Simulation summary

| crystal | symmetry | theory | result |
|---|---|---|---|
| AsBa₃P | No. 14 | r²SCAN+rVV10 | shear elastic modulus 13.5 GPa; Young's modulus 35.3 GPa; Poisson's ratio ν 0.31; theoretical density 4.63 g cm⁻³; bulk modulus of elasticity 29.5 GPa; universal elastic anisotropy index 0.48 |
| AlCrRuTi | No. 216 | r2SCAN meta-GGA | electron DOS effective mass 2.9 m₀; effective DOS Nc (T = 300 K) 1.3e+20 per cm³; splitting between the lowest CB and the next like-spin CB 0.48 eV; E_CBM(opposite spin) − E_CBM 0.20 eV; effective hole mass 0.29 m₀; hole DOS mass mdh 0.53 m₀ |
| LiTl2PaTe4 | P2/m | r²SCAN+rVV10 | conduction-band effective mass at 3° from [101] 3.7 m₀; electron effective mass along b 5.1 m₀; conduction-band effective mass at 11° from [101̄] 24 m₀ |
| Ti3Ni3PdAs4 | Pm | r2SCAN meta-GGA | 3d-projected electron count per Ti site in the occupied bands 3.0; centre of gravity of the occupied Ti 3d states with respect to the Fermi energy -2.35 eV; 3d-projected electron count per Ni site in the occupied bands 8.9; centre of gravity of the occupied Ni 3d states with respect to the Fermi energy -2.37 eV; 4d-projected electron count per Pd site in the occupied bands 9.1; centre of gravity of the occupied Pd 4d states with respect to the Fermi energy -4.17 eV |
| CaZn2Ti2O7 | Imm2 | r2SCAN meta-GGA | bulk modulus B 115 GPa |
| Br₂Cl₄In₂Zr | No. 12 | r²SCAN+rVV10 | electron DOS effective mass 3.6 m₀; effective DOS Nc (T = 300 K) 1.7e+20 per cm³; energy offset of the second conduction band from the first 0.00 eV; effective hole mass 0.87 m₀; hole DOS mass mdh 1.4 m₀; effective density of states at the valence band edge at room temperature 4.2e+19 per cm³ |
| Al₄AuGe₂Y | No. 166 | r2SCAN meta-GGA | resistivity–mean free path product along the worst axis 102 ×10⁻¹⁶ Ω m² |
| Ba₂CuPd₄Sb₃ | No. 115 | r2SCAN meta-GGA | reflectance dip wavelength 450 nm; reflectance at the dip minimum 32 % |
| La2PdAg2 | Amm2 | r2SCAN meta-GGA | average Bader charge of La 1.44 e; average Bader charge of Pd -1.05 e; average Bader charge of Ag -0.92 e |
| FePd₉Sb₂ | No. 123 | r2SCAN meta-GGA | 5p-projected electron count per Sb site in the occupied bands 3.1; centre of gravity of the occupied Sb 5p states with respect to the Fermi energy -5.00 eV |
| MnRu₂Zr | No. 123 | r2SCAN meta-GGA | theoretical energy gap 0.0 eV |
| AsCdP | No. 24 | r2SCAN meta-GGA | electron effective mass m* 0.27 m₀ |
| LiZn5F12 | Cmmm | HSE06 hybrid DFT | maximum absolute site-projected moment within Zn spheres 0.11 μB; maximum absolute site-projected moment within F spheres 0.11 μB |
| Al₂CuY | No. 63 | r2SCAN meta-GGA | average Bader charge of Y 1.64 e; average Bader charge of Cu -2.43 e |
| Ca3Fe2O7 | Cmc21 | r²SCAN+U | volume dependence of the magnetic moment, ∂ln m/∂ln V 0.19; bulk modulus of elasticity 147 GPa |
| Pd4GaBi | Pmna | r2SCAN meta-GGA | 4d-projected electron count per Pd site in the occupied bands 9.4; centre of gravity of the occupied Pd 4d states with respect to the Fermi energy -2.83 eV; 4s-projected electron count per Ga site in the occupied bands 1.2; centre of gravity of the occupied Ga 4s states with respect to the Fermi energy -6.86 eV; 4p-projected electron count per Ga site in the occupied bands 1.9; centre of gravity of the occupied Ga 4p states with respect to the Fermi energy -3.62 eV |